## amorphous SiO2 with 4.1 OH per nm², Si atom (in C7H18NSi, which has no bond to the surface; bonded to N and 3 C) of reacted trimethyl(pyrrolidino)silane (turned into C7H18NSi (with H from the slab, with no bond to the surface)), coverage 0.69 per nm²
r2SCAN ΔSCF on r2SCAN+rVV10 geometries results
remark: its lab check passed, but had no case like this; one small patch, and a learned potential made the glass; the surface is metastable, as it has a lower form; other products may be lower
silicon 2p3/2 ionisation energy referred to the adsorbate-free surface's vacuum level after calibration against a single measured line: 107.03 eV
binding energy offset of the silicon 2p3/2 photoemission peak from the substrate's own peak: -1.83 eV
Si 2p3/2 CLS in the initial-state approximation, relative to the substrate peak: -1.54 eV
final-state (screening) contribution to the Si 2p3/2 binding energy shift from the substrate line: -0.29 eV